Calculated properties

PET-MAD-S 1.6 (machine-learned potential) gives AgZn2InO4 (I-42m) a volume of 14 Å³/atom.